Simulation summary

We ran PET-OMat-S (machine-learned potential) on NbWCN [Pmm2] (+2.25% shear strain between [010] and [001]) and found that its E_strain is 3.614 meV/atom and its shearing stress is 4.623 GPa.